DFT results

Within DFT-PBEsol, a vacancy in bcc Nb (remark: this method makes the host too soft in shear; this method missed its lab check) is found to have a slope of the defect formation energy versus biaxial strain in the (110) plane (tensile positive) of 44 meV/% and a strain coefficient of the formation energy for uniaxial stress along [100], tension positive of 27 meV/%.